SrCaHfSnO$_6$ [I-4]
functional: PBEsol
energy of mixing from Sr2HfSnO6 and Ca2HfSnO6 in the I4/m structure: 0.873 meV/atom

Sr$_3$CaHf$_2$Sn$_2$O$_{12}$ [P-4]
functional: MACE-MPA-0 (machine-learned potential)
remark: doubtful: the cell and its end members may not have kept one structure
energy of mixing from Sr2HfSnO6 and Ca2HfSnO6 in the I4/m structure: 2.585 meV/atom

SrCa3Hf2Sn2O12 [P-4]
functional: MACE-MPA-0 (machine-learned potential)
remark: doubtful: the cell and its end members may not have kept one structure
energy of mixing from Sr2HfSnO6 and Ca2HfSnO6 in the I4/m structure: 2.264 meV/atom